DFT results

Q: What does DD-r2SCAN give for vanadium (V, which isn't a vacancy) on Si's site in α-quartz SiO2 (P3221) (in its lowest form at each charge) (remark: the supercell may bias an open shell's anisotropy; not checked against measurements)?
A: The strain derivative of the defect formation energy, dE_f/dε, for biaxial tension in the (001) plane, q = -1, E_F at the VBM is -75 meV/%, the dE_f/dε for uniaxial stress ∥ [100] (ε > 0 in tension, q = -1, E_F = E_VBM, min. over orientations) is -49 meV/% and the max. dE_f/dε over orientations (uniaxial stress ∥ [100], tensile ε > 0, q = -1, E_F = E_VBM) is 2 meV/%.

Task: estimate the r²SCAN result for N on O's site in amorphous InGaZnO4 of low density (4.75 g/cm³) (at an O site originally bonded to In at 2.11 Å, In at 2.14 Å, In at 2.26 Å) (remark: a learned potential made the glass; not checked against measurements, and a related check on crystals missed; a single hole may be bound too weakly; one site in one model).
Answer: trap depth E_c − E_t (+/0) 0.88 eV, trap depth E_c − E_t (0/-) 0.45 eV, trap level E_t − E_v (+/0) 0.73 eV and trap level E_t − E_v (0/-) 1.16 eV